{"formula": "a-In–Ga–Zn–O with cation ratio In:Ga:Zn = 1:3:6", "case": "Zn atom (neighbours O at 1.93, 1.93, 2.07 and 2.09 Å; nearest metal Zn at 2.71 Å; 3.06 Å from the defect) at interstitial H (charge +1; as a hydroxyl; nearest metals Zn at 2.5 Å, Ga at 2.7 Å, In at 2.8 Å, Zn at 3.0 Å and Zn at 3.1 Å)", "xc": "HSE06 ΔSCF on r²SCAN geometries", "remark": "not checked against measurements; a learned potential made the glass; without the cell's charged background, about 0.2 eV higher per unit of positive charge", "Zn 2p core-level binding energy shift relative to the Zn average in the defect-free film [eV]": 0.63}
{"formula": "amorphous In-Zn oxide (In:Zn = 2:1)", "case": "Zn atom (neighbours O at 1.97, 1.98, 2.03 and 2.04 Å; nearest metal Zn at 3.03 Å), defect-free, quenched sample 7", "xc": "r²SCAN ΔSCF", "remark": "not checked against measurements; a learned potential made the glass", "Zn 2p core-level binding energy shift relative to the Zn average in the defect-free film [eV]": -0.03}
{"formula": "a-In–Ga–Zn–O with cation ratio In:Ga:Zn = 1:1:4", "case": "Zn atom (neighbours O at 1.94 and 1.95 Å; H at 1.75 Å; nearest metal Zn at 2.67 Å; 1.56 Å from the defect) at an O vacancy holding one H (charge -1; as H on metal; the missing O was bonded to 1 In and 2 Zn; nearest metals Zn at 1.6 Å, Zn at 1.8 Å, In at 1.8 Å, In at 2.8 Å and Zn at 2.8 Å)", "xc": "LAK ΔSCF on r²SCAN geometries", "remark": "not checked against measurements; a learned potential made the glass; metals trap two of the electrons, and in HSE06 such forms are almost never as stable as charge +1; without the cell's charged background, about 0.2 eV higher per unit of positive charge", "Zn 2p core-level binding energy shift relative to the Zn average in the defect-free film [eV]": 0.37}
{"formula": "amorphous Al2O3 on amorphous In3GaZn2O8", "case": "Zn atom (bonded to 2 O at 1.93 to 1.96 Å, 1 Zn at 2.57 Å and 1 Al at 2.64 Å; 1.7 Å from the defect's centre; 0.7 Å into the amorphous In3GaZn2O8 from the interface) at an O vacancy (charge 0; 0.4 Å into the amorphous Al2O3 from the interface) in a stack", "xc": "r²SCAN ΔSCF on HSE06 geometries", "remark": "atoms' shifts narrowly missed their lab check; one small model of the interface", "Zn 2p BE shift (reference: mean peak position inside the amorphous In₃GaZn₂O₈, defect absent) [eV]": 0.80}
{"formula": "non-crystalline Ga-Zn oxide of metal composition Ga:Zn = 1:2", "case": "Zn atom (neighbours O at 1.91, 1.97, 1.98 and 2.04 Å; nearest metal Zn at 2.77 Å; 3.56 Å from the defect) at interstitial H (charge +1; as a hydroxyl; nearest metals Ga at 2.5 Å, Zn at 2.6 Å, Zn at 2.7 Å, Ga at 2.8 Å and Zn at 3.0 Å)", "xc": "LAK ΔSCF on r²SCAN geometries", "remark": "not checked against measurements; a learned potential made the glass; includes a lasting rearrangement of the glass; without the cell's charged background, about 0.2 eV higher per unit of positive charge", "Zn 2p core-level binding energy shift relative to the Zn average in the defect-free film [eV]": -0.20}
{"formula": "amorphous SiO2 on amorphous InGaZnO4", "case": "Zn atom (bonded to 4 O at 1.88 to 2.08 Å; 2.0 Å from the defect's centre; 1.1 Å into the amorphous InGaZnO4 from the interface) at an O vacancy (charge +2; 2.2 Å into the amorphous InGaZnO4 from the interface) in a stack", "xc": "HSE06 ΔSCF", "remark": "atoms' shifts narrowly missed their lab check; one small model of the interface; includes a wider rearrangement of the stack; an unsure alignment; the defect has rebonded away from its first site", "Zn 2p binding energy shift with respect to the same atom without the defect [eV]": 0.15}
{"formula": "non-crystalline Ga-Zn oxide of metal composition Ga:Zn = 1:5", "case": "Zn atom (neighbours O at 1.93, 1.96, 1.99 and 2.00 Å; nearest metal Zn at 2.93 Å), defect-free, melt-quenched sample 4", "xc": "HSE06 ΔSCF on r²SCAN geometries", "remark": "not checked against measurements; a learned potential made the glass", "Zn 2p core-level binding energy shift relative to the Zn average in the defect-free film [eV]": -0.05}
{"formula": "InGaZnO₄ in the amorphous phase", "case": "Zn atom (neighbours O at 1.94, 2.00 and 2.00 Å; H at 1.61 Å; nearest metal Ga at 2.81 Å; 1.61 Å from the defect) at an O vacancy with one H 2.2 Å away (charge -1; as H on metal; the missing O was bonded to 1 In, 1 Ga and 1 Zn; the metals nearest to the vacant site are In at 1.6 Å, Ga at 1.7 Å, Zn at 2.5 Å, Zn at 2.7 Å and Ga at 3.7 Å)", "xc": "HSE06 ΔSCF on r²SCAN geometries", "remark": "not checked against measurements; a learned potential made the glass; metals trap two of the electrons, and in HSE06 such forms are almost never as stable as charge +1; without the cell's charged background, about 0.2 eV higher per unit of positive charge", "Zn 2p core-level binding energy shift relative to the Zn average in the defect-free film [eV]": 0.26}